- C₃₈H₂₂ in No. 14, at 1 GPa: r2SCAN+D3(BJ) minimum optical phonon frequency ω_min at the Γ point (imaginary modes negative) 36.88 cm⁻¹
- HgCdMg₄S₆ in No. 10: DFT (PBEsol) minimum optical phonon frequency ω_min at the Γ point (imaginary modes negative) 53.04 cm⁻¹